At the r2SCAN+U shifted to the HSE06 gap level, the rubidium strontium nickel fluoride Rb₂SrNiF₆ (Fm3̄m) shows an onset of direct absorption at 10 per μm of 6.82 eV, a direct absorption at 589 nm of 0.00 per μm and an efficiency of an ideal solar cell 0.5 μm thick by direct absorption of 0.0 %. At the r2SCAN shifted to the HSE06 gap level, the potassium zinc palladium fluoride K₄Zn₃PdF₁₂ (Im3̄m) shows an onset of direct absorption at 10 per μm of 4.14 eV, a direct absorption at 589 nm of 0.00 per μm and an efficiency of an ideal solar cell 0.5 μm thick by direct absorption of 0.0 %. At the r2SCAN+rVV10 shifted to the HSE06 gap level, the thallium silver hafnium sulfide TlAg₃HfS₄ (P4̄3m) shows an onset of direct absorption at 10 per μm of 3.73 eV, a direct absorption at 589 nm of 0.00 per μm and an efficiency of an ideal solar cell 0.5 μm thick by direct absorption of 0.8 %. According to r2SCAN shifted to the HSE06 gap, cubic ye'elimite (Ca4Al6O12(SO4)) (I-43m) has an onset of direct absorption at 10 per μm of 7.69 eV, a direct absorption at 589 nm of 0.00 per μm and an efficiency of an ideal solar cell 0.5 μm thick by direct absorption of 0.0 %. At the r2SCAN shifted to the HSE06 gap level, LiEu₂(CN₂)Br₃ (Fd3̄m) shows an onset of direct absorption at 10 per μm of 3.72 eV, a direct absorption at 589 nm of 0.00 per μm and an efficiency of an ideal solar cell 0.5 μm thick by direct absorption of 3.0 %. At the r2SCAN+U shifted to the HSE06 gap level, the cesium uranium chloride CsUCl₄ (C2/c) shows an onset of direct absorption at 10 per μm of 0.87 eV and an efficiency of an ideal solar cell 0.5 μm thick by direct absorption of 25.5 %. At the r2SCAN shifted to the HSE06 gap level, Ba2RhOF6 (Cc) shows an onset of direct absorption at 10 per μm of 1.83 eV and an efficiency of an ideal solar cell 0.5 μm thick by direct absorption of 25.5 %. At the r2SCAN shifted to the HSE06 gap level, Ca₃Al₂Ge₃O₁₂ garnet shows an onset of direct absorption at 10 per μm of 6.59 eV, a direct absorption at 589 nm of 0.00 per μm and an efficiency of an ideal solar cell 0.5 μm thick by direct absorption of 0.0 %. According to r2SCAN shifted to the HSE06 gap, the bismuth indium oxide Bi₃In₅O₁₂ (Ia3̄d) has an onset of direct absorption at 10 per μm of 3.87 eV, a direct absorption at 589 nm of 0.00 per μm and an efficiency of an ideal solar cell 0.5 μm thick by direct absorption of 0.4 %. According to r2SCAN+U shifted to the HSE06 gap, the manganese indium oxide Mn₂In₂O₇ (Fd3̄m) has an onset of direct absorption at 10 per μm of 3.30 eV, a direct absorption at 589 nm of 0.00 per μm and an efficiency of an ideal solar cell 0.5 μm thick by direct absorption of 2.2 %. According to r2SCAN+rVV10 shifted to the HSE06 gap, Cs2SrCaI6 (Fm-3m) has an onset of direct absorption at 10 per μm of 5.22 eV, a direct absorption at 589 nm of 0.00 per μm and an efficiency of an ideal solar cell 0.5 μm thick by direct absorption of 0.0 %. According to r2SCAN+rVV10 shifted to the HSE06 gap, Cs2KAsCl6 (Fm-3m) has an onset of direct absorption at 10 per μm of 4.45 eV, a direct absorption at 589 nm of 0.00 per μm and an efficiency of an ideal solar cell 0.5 μm thick by direct absorption of 0.0 %. At the r2SCAN+rVV10 shifted to the HSE06 gap level, elpasolite Cs₂NaTbBr₆ shows an onset of direct absorption at 10 per μm of 5.82 eV, a direct absorption at 589 nm of 0.00 per μm and an efficiency of an ideal solar cell 0.5 μm thick by direct absorption of 0.0 %. According to r2SCAN shifted to the HSE06 gap, Ca₃Zn₃Te₂O₁₂ (Ia3̄d) has an onset of direct absorption at 10 per μm of 4.98 eV, a direct absorption at 589 nm of 0.00 per μm and an efficiency of an ideal solar cell 0.5 μm thick by direct absorption of 0.0 %. According to r2SCAN shifted to the HSE06 gap, pyrochlore Bi2Sn2O7 (Fd-3m) has an onset of direct absorption at 10 per μm of 4.79 eV, a direct absorption at 589 nm of 0.00 per μm and an efficiency of an ideal solar cell 0.5 μm thick by direct absorption of 0.0 %. At the r2SCAN+rVV10 shifted to the HSE06 gap level, silicon tetrafluoride (SiF₄) (I4̄3m) shows an onset of direct absorption at 10 per μm of 11.40 eV, a direct absorption at 589 nm of 0.00 per μm and an efficiency of an ideal solar cell 0.5 μm thick by direct absorption of 0.0 %.